Calculated properties

crystal	space group	system	method	remark	change in relaxed work of separation per C atom (bulk-to-surface segregation energy, negative if embrittling) [eV]	relaxed (W_sep − W_sep,pure)/W_sep,pure [%]	Griffith work of fracture after relaxation (both fracture surfaces together) [J/m²]
Si	Fd-3m	cleavage through a sheet of C on Si sites in the (111) plane, 1.95 C per nm² or 1 per 4 primitive cells of the plane, neutral cell, cut between atomic planes 2.36 Å apart	DFT (r2SCAN)	not checked against measurements; may depend on the slab's thickness; less certain, as the guest may lift the face's reconstruction	-0.49	-5.1	2.88